AlN, Cr dopant on an Al site (Cr_{Al}), charge 0, spin 3/2, about Cs symmetry, nucleus: Al with 4 N at 1.88 to 1.90 Å, 3.13 Å from the atom with the most spin, mean of 2 alike by DD-PBE0 on HSE06 geometries => aluminum-27 nuclear quadrupole coupling eQV_zz/h 1.48 MHz, Voronoi spin population of the atom 0.011 electrons
short-circuited Au(001)/PbTiO3(001)/Au(001) capacitor with a tetragonal P4mm film, 16-cation-layer film, bottom/top termination TiO2/PbO, fcc-Au strained to the film lattice, abrupt monodomain model, upward polarization obtained by spontaneous switching of the downward state by r2SCAN+rVV10 (remark: not checked against measurements) => average out-of-plane polar cation–anion displacement in the bulk 0.41 angstrom
unterminated amorphous InGaZnO4, one impact of a neutral 15 eV Ar atom, normally incident, aimed 0.86 Å from O at depth 2.0 Å and 1.02 Å from Zn at depth 2.0 Å, substrate temperature 0 K, depths relative to the highest substrate atom, negative above it by r2SCAN molecular dynamics (remark: the total energy wasn't well conserved; one trajectory, not a mean; a learned potential made the glass) => ΔE_pot(t = 64.7 fs) 5.33 eV, ΔE_pot(t = 82.7 fs) 6.79 eV, ΔE_pot(t = 100.7 fs) 6.57 eV, ΔE_pot(t = 118.7 fs) 6.65 eV, ΔE_pot(t = 136.7 fs) 7.08 eV, ΔE_pot(t = 178.7 fs) 6.11 eV
theta-Al2O3 in C2/m, vacancy of O, on the O site with 3 Al neighbours at a mean 1.79 Å, net spin 0 μB at charge 0 and 1 μB at charge -1 by HSE06 hybrid DFT (remark: such barriers missed their lab check, and real ones can be far lower) => classical e⁻ capture barrier (CCD curve crossing, q_initial = 0) 0.27 eV